C₆LaSi (#2) was studied in r2SCAN+D4, where its cell volume per atom equals 12 A^3/atom. Within r2SCAN, Cu₂MgO₄Ti (#31) is found to have a cell volume per atom of 12 A^3/atom.